## chalcopyrite copper gallium sulfide
PET-OMAD-S (machine-learned potential) results
formation energy: -0.62 eV per atom